First-principles data

Crystal, Theory, Energy relative to the initial configuration [eV]
"HfO2: the (−111) surface of monoclinic HfO2 with 3 O and 2 H added, structure add24e", PBEsol, -0.43
"Si: silicon with 2 N, 1 Si and 1 H added, in charge state +1, structure b602ec", PBEsol, -1.95
"Ru: the Ru(0001) surface with 3 N and 2 H added, structure d7dfcb", r2SCAN, -1.33